Computed values

With BEEF-vdW, we obtain for La4Ti4SiGeO18 (No. 8) a volume per atom of 13.1 Å3/atom.
Calculations on CsKRb2Mg4P4 (I4mm) (+2% biaxial strain in the (100) plane) with r2SCAN yield an energy difference ΔE with respect to the unstrained lattice of 4.042 meV/atom and an average in-plane stress (σxx + σyy)/2 (tensile > 0) of 1.125 GPa.
Calculations on Cs4BiAsSb4 (No. 42) (on the lattice of Fr4BiAsSb4) with HSE06 yield a calculated Eg of 0.70 eV.
Calculations on chernovite (YAsO4) with PBEsol yield an E_f of -2.48 eV atom⁻¹.